Simulation summary

compound  symmetry  system  functional  magnetic moment [Bohr magnetons per atom]
UHg$_2$  P6/mmm, hexagonal  (10-10) facet, film thickness 8.8 Å  DFT-r2SCAN  1.30
K$_2$AuCoO$_4$  Amm2, orthorhombic  (010) facet, film thickness 8.8 Å  HISS  0.25
TiVO$_4$  P2$_1$/m, monoclinic  (010) facet, film thickness 5.5 Å  PBEsol+SOC  0.17
ThNp$_3$O$_4$Se$_4$  I4mm, tetragonal  -  DFT-PBEsol  0.75
RuCo$_4$Rh$_4$  Cm, monoclinic  -  TM  0.69
orthorhombic MnCoSi  -  -  DFT-PBEsol  1.07
Fe$_2$PdAl$_2$B$_2$  Cmmm, orthorhombic  (100) facet, film thickness 4.3 Å  DFT-PBEsol  0.36
HoNiGe$_2$  Cmcm, orthorhombic  -  DFT-r2SCAN  0.95